Crystal	Space group	Theory	Computed energy band gap [eV]
tetragonal calcium palladium silver silicide (CaPdAgSi2)	I-4m2, No. 119	r²SCAN	0.00